With LDA, we obtain for ZrNbCo4 (F-43m) a near-Fermi-level density of states (DOS, window half-width ≈ 0.4 eV) of 1.510 states/eV per atom, a near-EF spin polarization of -5.80 % and a largest local spin magnetic moment μ_spin of 0.224 Bohr magnetons.

Calculations on monoclinic Sc3Cu2Al7 intermetallic (C2/m) with PBEsol yield a near-Fermi-level density of states (DOS, window half-width ≈ 0.4 eV) of 0.418 states/eV per atom.